DFT results

- GaMgPd<sub>2</sub>Sr [I-4m2], Al-for-Ga substitution, 1 out of 5: HSE06 DOS near E<sub>F</sub> (about ±0.4 eV) 0.392 states/eV per atom
- CuGaZr [Pnma]: HSE06 DOS near E<sub>F</sub> (about ±0.4 eV) 0.518 states/eV per atom
- CuPt<sub>5</sub> [Pm]: TM DOS near E<sub>F</sub> (about ±0.4 eV) 1.372 states/eV per atom
- CuInPd<sub>2</sub> [P3m1], Li-for-Pd substitution (next to 3 In and 9 Pd), with 25% lithium: HSE06 DOS near E<sub>F</sub> (about ±0.4 eV) 0.310 states/eV per atom
- neptunium diarsenide [P4/nmm], neutral Np vacancy defect, 24-atom supercell: PBEsol+SOC DOS near E<sub>F</sub> (about ±0.4 eV) 1.464 states/eV per atom, maximum atom-resolved spin moment 2.274 μ_B, magnitude of the largest atomic orbital magnetic moment 2.911 μ_B
- AlLaZn [C2/m], neutral Zn on the Al site, 24-atom supercell: HSE06 DOS near E<sub>F</sub> (about ±0.4 eV) 0.375 states/eV per atom
- InCoSb [F-43m], neutral In vacancy, 24-atom cell: PBEsol DOS near E<sub>F</sub> (about ±0.4 eV) 0.847 states/eV per atom
- Co<sub>3</sub>Cu [P-6m2]: optB86b-vdW DOS near E<sub>F</sub> (about ±0.4 eV) 0.999 states/eV per atom, spin polarisation in the vicinity of the Fermi level -49.20 %, maximum atom-resolved spin moment 1.551 μ_B
- Mo<sub>4</sub>P<sub>6</sub>TaW [P1], neutral Mo vacancy defect (site 4 of 4), 36-atom supercell: HSE06 DOS near E<sub>F</sub> (about ±0.4 eV) 0.327 states/eV per atom
- AsSb<sub>2</sub>SeTe [C2/m]: rev-vdW-DF2 DOS near E<sub>F</sub> (about ±0.4 eV) 0.245 states/eV per atom, enthalpy of mixing ΔH<sub>mix</sub> from the C2/m end members Sb<sub>2</sub>AsTe<sub>2</sub> and Sb<sub>2</sub>AsSe<sub>2</sub> 11.48 meV atom⁻¹
- Fe3O4 [Cmcm]: PBEsol (remark: not the ground state) DOS near E<sub>F</sub> (about ±0.4 eV) 0.936 states/eV per atom, spin polarisation in the vicinity of the Fermi level -52.90 %, maximum atom-resolved spin moment 3.477 μ_B; vs lab value: Fe3O4 (Fd-3m): ordered moment = 3.6 μB (single crystal, for Fe, 298 K, B (octahedral) site, possibly 1.2% Ti, room temperature uncertain)
- Al<sub>6</sub>CoNi<sub>4</sub>Rh [Pmm2], neutral Co on the Al site (next to 6 Al, 2 Co, 4 Ni and 2 Rh), 24-atom supercell: PBEsol DOS near E<sub>F</sub> (about ±0.4 eV) 0.613 states/eV per atom, spin polarisation in the vicinity of the Fermi level -19.51 %, maximum atom-resolved spin moment 1.514 μ_B